DFT results

α-Na2UO4 by HSE (remark: doubtful) -> electron effective mass m* 7.06 m_0